First-principles data

## LaFeAl2O6 [R3], F substituting for O (site 1 of 2), 4.17% F
DSH results
remark: not the ground state
calculated E_gap (HOMO-LUMO): 3.195 eV
total spin magnetic moment of the cell: 19 μ_B
largest local spin magnetic moment μ_spin: 4.381 μ_B

## Ge11C [C2, monoclinic], neutral germanium self-interstitial (Ge_{i}), supercell size: 24 atoms
mBEEF results
calculated E_gap (HOMO-LUMO): 0.000 eV

## ZnAl2O4 spinel [Fd-3m], Sn substituting for Zn, 1 in 8
DD-RSH-CAM results
calculated E_gap (HOMO-LUMO): 4.124 eV

## cubic perovskite SrTiO3, oxygen-site silicon (Si_{O}), 1 in every 24 substituted
M05-2X results
calculated E_gap (HOMO-LUMO): 2.974 eV
total spin magnetic moment of the cell: 2 μ_B
largest local spin magnetic moment μ_spin: 0.550 μ_B

## CaO4Cl2, neutral missing chlorine atom (V_{Cl}) in a sheet, supercell size: 28 atoms
HSE06 hybrid DFT results
calculated E_gap (HOMO-LUMO): 2.881 eV
total spin magnetic moment of the cell: 1 μ_B
largest local spin magnetic moment μ_spin: 0.347 μ_B

## InGa3PSb3 [P1], As substituting for Sb (next to 3 Ga and 1 In), 1 in 12
HSE06 hybrid DFT results
calculated E_gap (HOMO-LUMO): 0.110 eV

## U2SiGeO7N [P1, triclinic], dopants far apart
PBEsol+U+D3(BJ) results
calculated E_gap (HOMO-LUMO): 0.827 eV

## tilasite (CaMgAsO4F), oxygen-site phosphorus (P_{O}) (3-fold site), doped with 12.5% phosphorus
evGW@r2SCAN results
calculated E_gap (HOMO-LUMO): 3.176 eV

## pyrite-type PtP2 [Pa-3], neutral P vacancy, 24-atom cell
r2SCAN meta-GGA results
calculated E_gap (HOMO-LUMO): 0.116 eV

## 2H-WSe2, tungsten-site rhodium (Rh_{W}), doped with 25% rhodium
HSE06+D3(BJ) results
calculated E_gap (HOMO-LUMO): 0.000 eV

## ordered Hg0.6Zn0.4Se [Cm, monoclinic], mercury-site bismuth (Bi_{Hg}) (site 2 of 3), 1 in every 9 substituted
optB86b-vdW results
calculated E_gap (HOMO-LUMO): 0.000 eV

## CdSnO3 [R32, rhombohedral], cadmium-site gallium (Ga_{Cd}), 1 in every 6 substituted
DFT (PBEsol) results
calculated E_gap (HOMO-LUMO): 0.000 eV

## PbPoMnO6 [P312], neutral Pb interstitial, 27-atom cell
HSE06 hybrid DFT results
calculated E_gap (HOMO-LUMO): 0.910 eV
total spin magnetic moment of the cell: 7 μ_B
largest local spin magnetic moment μ_spin: 2.922 μ_B

## MgCd2SSe2 [Cm, monoclinic], selenium-site bismuth (Bi_{Se}) (site 4 of 4), 1 in every 12 substituted
DFT (PBEsol) results
calculated E_gap (HOMO-LUMO): 0.201 eV

## ordered InSe0.5S0.5 [P-6m2, hexagonal], selenium-site phosphorus (P_{Se}), doped with 12.5% phosphorus
HSE06 hybrid DFT results
remark: doubtful: the k-mesh, or the interpolation on it, may be too coarse
calculated E_gap (HOMO-LUMO): 0.000 eV
total spin magnetic moment of the cell: 0.998 μ_B

## CuCd2InSe4 [Cm]
vdW-DF2 results
calculated E_gap (HOMO-LUMO): 0.000 eV